compound & functional & remark & result \\
\hline
amorphous ZrTaCu (atomic ratio Zr:Ta:Cu = 71:19:10) & DFT-r2SCAN & a learned potential made the glass & density ρ 8.252 g/cc; average number of nearest neighbors per atom 12.3; average bond length d$_{avg}$ 3.115 Å; formation energy per atom 0.118 eV per atom \\
amorphous CoFeB (atomic ratio Co:Fe:B = 65:15:20) & DFT-r2SCAN & a learned potential made the glass & density ρ 8.162 g/cc; average number of nearest neighbors per atom 12.2; average bond length d$_{avg}$ 2.417 Å; formation energy per atom 0.0153 eV per atom \\
amorphous Si–Y–O–N (24.2 at.% Si, 14.2 at.% Y, 44.9 at.% O and 16.6 at.% N) & r2SCAN+rVV10 & a learned potential made the glass & density ρ 3.746 g/cc; Young's modulus (Y) 117 GPa; average cation coordination 4.92; average bond length d$_{avg}$ 2.002 Å; formation energy per atom -2.77 eV per atom \\
amorphous Hf–Lu–O–N (23.1 at.% Hf, 18.2 at.% Lu, 29.4 at.% O and 29.4 at.% N) & r2SCAN+rVV10 & a learned potential made the glass & density ρ 9.811 g/cc; Young's modulus (Y) 149 GPa; average cation coordination 5.63; average bond length d$_{avg}$ 2.190 Å; formation energy per atom -2.71 eV per atom \\
amorphous Al73Si17Hf10 oxide & r2SCAN+rVV10 & a learned potential made the glass & density ρ 3.822 g/cc; Young's modulus (Y) 142 GPa; average cation coordination 4.68; average bond length d$_{avg}$ 1.827 Å; formation energy per atom -3.21 eV per atom \\
amorphous Si72Zr22Ca6 oxynitride with 67% N & r2SCAN+rVV10 & a learned potential made the glass & density ρ 3.555 g/cc; Young's modulus (Y) 171 GPa; average cation coordination 4.57; average bond length d$_{avg}$ 1.910 Å; formation energy per atom -1.82 eV per atom \\
amorphous FeNbB (atomic ratio Fe:Nb:B = 74:12:14) & DFT-r2SCAN & a learned potential made the glass & density ρ 7.642 g/cc; average number of nearest neighbors per atom 12.4; average bond length d$_{avg}$ 2.561 Å; formation energy per atom 0.0627 eV per atom \\
amorphous In–Zn–Sn–O (14.6 at.% In, 14.6 at.% Zn, 11.4 at.% Sn and 59.3 at.% O) & r2SCAN+rVV10 & a learned potential made the glass & density ρ 6.389 g/cc; Young's modulus (Y) 108 GPa; average cation coordination 5.15; average bond length d$_{avg}$ 2.076 Å; formation energy per atom -1.71 eV per atom \\
amorphous Hf–Lu–O–N (31.7 at.% Hf, 7.9 at.% Lu, 30.2 at.% O and 30.2 at.% N) & r2SCAN+rVV10 & a learned potential made the glass & density ρ 10.02 g/cc; Young's modulus (Y) 150 GPa; average cation coordination 5.80; average bond length d$_{avg}$ 2.158 Å; formation energy per atom -2.70 eV per atom \\
amorphous Ca$_{7}$Ti$_{2}$Cu & DFT-r2SCAN & a learned potential made the glass & density ρ 2.102 g/cc; average number of nearest neighbors per atom 12.0; average bond length d$_{avg}$ 3.604 Å; formation energy per atom 0.142 eV per atom \\
amorphous Zr oxynitride with 6% N & r2SCAN+rVV10 & a learned potential made the glass & density ρ 5.545 g/cc; Young's modulus (Y) 143 GPa; average cation coordination 6.55; average bond length d$_{avg}$ 2.146 Å; formation energy per atom -3.52 eV per atom \\
amorphous As25Se54Te21 & r2SCAN+rVV10 & a learned potential made the glass & density ρ 4.787 g/cc; Young's modulus (Y) 17.0 GPa; average number of nearest neighbors per atom 2.27; average bond length d$_{avg}$ 2.498 Å; formation energy per atom 0.0216 eV per atom \\
amorphous Hf–Lu–Si–O–N (22.5 at.% Hf, 16.4 at.% Lu, 2 at.% Si, 29.5 at.% O and 29.5 at.% N) & r2SCAN+rVV10 & a learned potential made the glass & density ρ 9.508 g/cc; Young's modulus (Y) 145 GPa; average cation coordination 5.52; average bond length d$_{avg}$ 2.170 Å; formation energy per atom -2.67 eV per atom \\
amorphous Si–Y–Al–O–N (14.6 at.% Si, 14.2 at.% Y, 10.7 at.% Al, 48.4 at.% O and 12.1 at.% N) & a learned potential & - & density ρ 3.769 g/cc; number density 78.09 atoms/nm³; mean coordination of the cations 4.988 \\
amorphous GeTeSe (atomic ratio Ge:Te:Se = 40:55:5) & r2SCAN+rVV10 & a learned potential made the glass & density ρ 5.405 g/cc; Young's modulus (Y) 25.7 GPa; average number of nearest neighbors per atom 2.83; average bond length d$_{avg}$ 2.672 Å; formation energy per atom 0.0381 eV per atom \\
amorphous Si–Al–O–N (33.4 at.% Si, 4.1 at.% Al, 41.2 at.% O and 21.2 at.% N) & r2SCAN+rVV10 & a learned potential made the glass & density ρ 2.641 g/cc; Young's modulus (Y) 129 GPa; average cation coordination 4.01; average bond length d$_{avg}$ 1.688 Å; formation energy per atom -2.23 eV per atom \\
amorphous GaGeSiS (atomic ratio Ga:Ge:Si:S = 20:14:16:50) & r2SCAN+rVV10 & a learned potential made the glass & density ρ 3.129 g/cc; Young's modulus (Y) 39.9 GPa; average number of nearest neighbors per atom 3.15; average bond length d$_{avg}$ 2.308 Å; formation energy per atom -0.440 eV per atom \\
amorphous Zr–Ti–Si–O (16.7 at.% Zr, 11 at.% Ti, 5.7 at.% Si and 66.7 at.% O) & r2SCAN+rVV10 & a learned potential made the glass & density ρ 4.452 g/cc; Young's modulus (Y) 115 GPa; average cation coordination 5.78; average bond length d$_{avg}$ 2.016 Å; formation energy per atom -3.41 eV per atom \\
amorphous Ti45Ta30Zr25 oxide & r2SCAN+rVV10 & a learned potential made the glass & density ρ 5.704 g/cc; Young's modulus (Y) 117 GPa; average cation coordination 5.96; average bond length d$_{avg}$ 2.010 Å; formation energy per atom -3.29 eV per atom \\
amorphous Zn–Si–W–Sn–O (15.9 at.% Zn, 10.9 at.% Si, 7.2 at.% W, 2.2 at.% Sn and 63.8 at.% O) & r2SCAN+rVV10 & a learned potential made the glass & density ρ 4.913 g/cc; Young's modulus (Y) 66.1 GPa; average cation coordination 4.49; average bond length d$_{avg}$ 1.865 Å; formation energy per atom -2.22 eV per atom \\
amorphous Zn–In–Si–O (36.5 at.% Zn, 8 at.% In, 2.3 at.% Si and 53.2 at.% O) & r2SCAN+rVV10 & a learned potential made the glass & density ρ 5.643 g/cc; Young's modulus (Y) 93.6 GPa; average cation coordination 4.33; average bond length d$_{avg}$ 2.000 Å; formation energy per atom -1.68 eV per atom \\
amorphous Hf–Lu–O–N (22.7 at.% Hf, 18.6 at.% Lu, 29.3 at.% O and 29.3 at.% N) & r2SCAN+rVV10 & a learned potential made the glass & density ρ 9.810 g/cc; Young's modulus (Y) 141 GPa; average cation coordination 5.62; average bond length d$_{avg}$ 2.196 Å; formation energy per atom -2.70 eV per atom \\
amorphous Zn–Ge–In–O (26.5 at.% Zn, 12.8 at.% Ge, 3.4 at.% In and 57.3 at.% O) & r2SCAN+rVV10 & a learned potential made the glass & density ρ 5.233 g/cc; Young's modulus (Y) 81.0 GPa; average cation coordination 4.33; average bond length d$_{avg}$ 1.938 Å; formation energy per atom -1.66 eV per atom \\
amorphous GeAsS (atomic ratio Ge:As:S = 18:27:55) & a learned potential & - & density ρ 2.951 g/cc; number density 34.89 atoms/nm³; average number of nearest neighbors per atom 2.633 \\
amorphous Fe64P21Mo10Co5 & DFT-r2SCAN & a learned potential made the glass & density ρ 7.469 g/cc; average number of nearest neighbors per atom 12.2; average bond length d$_{avg}$ 2.586 Å; formation energy per atom -0.0964 eV per atom \\
amorphous Si46Mg25Al23B6 oxynitride with 30% N & r2SCAN+rVV10 & a learned potential made the glass & density ρ 2.782 g/cc; Young's modulus (Y) 120 GPa; average cation coordination 4.23; average bond length d$_{avg}$ 1.812 Å; formation energy per atom -2.38 eV per atom \\
amorphous Si–La–O–N (28.1 at.% Si, 9.4 at.% La, 46.9 at.% O and 15.6 at.% N) & r2SCAN+rVV10 & a learned potential made the glass & density ρ 3.757 g/cc; Young's modulus (Y) 94.6 GPa; average cation coordination 4.76; average bond length d$_{avg}$ 1.995 Å; formation energy per atom -2.67 eV per atom \\
amorphous Ge40As10Te50 & r2SCAN+rVV10 & a learned potential made the glass & density ρ 5.417 g/cc; Young's modulus (Y) 27.7 GPa; average number of nearest neighbors per atom 2.95; average bond length d$_{avg}$ 2.672 Å; formation energy per atom 0.0654 eV per atom \\
amorphous Zr65B20N15 & DFT-r2SCAN & a learned potential made the glass & density ρ 6.251 g/cc; average number of nearest neighbors per atom 10.9; average bond length d$_{avg}$ 2.874 Å; formation energy per atom -0.651 eV per atom \\
amorphous Ti42Zr32Pt26 & DFT-r2SCAN & a learned potential made the glass & density ρ 8.942 g/cc; average number of nearest neighbors per atom 12.4; average bond length d$_{avg}$ 2.981 Å; formation energy per atom -0.516 eV per atom \\
amorphous As39Ge11Sb11Te39 & r2SCAN+rVV10 & a learned potential made the glass & density ρ 5.326 g/cc; Young's modulus (Y) 22.7 GPa; average number of nearest neighbors per atom 2.78; average bond length d$_{avg}$ 2.637 Å; formation energy per atom 0.0799 eV per atom \\
amorphous GeAsTeSe (atomic ratio Ge:As:Te:Se = 24:18:13.9:44.1) & a learned potential & - & density ρ 4.434 g/cc; number density 31.98 atoms/nm³; average number of nearest neighbors per atom 2.687 \\